First-principles data

crystal, space group, case, method, remark, result
Co-Sn compound CoSn2, #225, (001) plane strained biaxially by +1%, r2SCAN, without LO-TO splitting, highest zone-center phonon frequency 179 cm-1
Ga3PSb2, #156, -, GAM, -, volume 27.8 Å³/atom
Ag2La2ON3, Pm, -, BEEF-vdW, -, density of states within about 0.2 eV of the Fermi level 0.573 states/eV per atom
BiInSb2Te6, #44, -, rVV10, -, density of states within about 0.2 eV of the Fermi level 0.469 states/eV per atom